Simulation summary

We ran r²SCAN on α-KHF₂ in I4/mcm and found that its ΔH_f is -2.4 eV atom⁻¹. When it is measured, the formation enthalpy is -219.98 kcal/mol (298 K). When RuNaTeO₆ in P2/c is calculated with r2SCAN+rVV10, the ΔH_f is -1.3 eV atom⁻¹. When VOF₂ in Cc is calculated with r2SCAN+rVV10, the ΔH_f is -3.0 eV atom⁻¹. When PrSeS in P2₁/c is calculated with r²SCAN (remark: 4f moments left out), the net magnetization is 0.0 μB per atom. We ran G0W0 with the Bethe-Salpeter equation (from r2SCAN) on Cs2MgSiSe4 in I-42m and found that its theoretical optical bandgap at the G0W0/BSE level is 4.09 eV, its G0W0-BSE energy of the first direct exciton is 4.09 eV and its theoretical exciton binding energy E_b accounted for in the optical band gap is 0.55 eV. When HgBrCl in Cmc2₁ is calculated with r2SCAN+D4, the mean atomic volume is 31 A^3/atom. We ran r2SCAN+D4 on GePS in P222₁ and found that its theoretical band gap is 1.9 eV. We ran HSEsol on SrAgAs in P-6m2 and found that its ΔH_f is -0.9 eV atom⁻¹. When BeB₂ in F4̄3m is calculated with PBE, the shear modulus of elasticity is 217 GPa and the Young's modulus is 488 GPa. As measured, BeB2 (P6/mmm) has a shear modulus of 154 GPa (ceramic, contains a small amount of Be2B, sample density 2.25 g/cm3). We ran r²SCAN on Be₂CoW in P4mm and found that its mean atomic volume is 10 A^3/atom. When VK₃F₅ in P6₃/mcm is calculated with r2SCAN+U, the mean atomic volume is 16 A^3/atom. We ran PBEsol on ordered Ba₀.₆Sr₀.₄F₂ in R3̄m and found that its ΔH_f is -3.9 eV atom⁻¹. We ran r²SCAN on ordered Ba₀.₅Sr₀.₅NiO₂ in C2/m and found that its ΔH_f is -1.8 eV atom⁻¹. We ran HSE06 on AlBe₂NaTe₄ in Pc and found that its theoretical band gap is 2.5 eV. We ran r²SCAN on ThMnAsN in P4/nmm and found that its ΔH_f is -1.4 eV atom⁻¹. We ran PBE on CsCuMnS2 in I-4m2 and found that its site magnetic moment (max.) is 3.72 Bohr magnetons, its net magnetization is 0.00 T and its magnetic energy difference ΔE = E_other − E_FM (lowest-energy other order) is -239 meV per magnetic atom.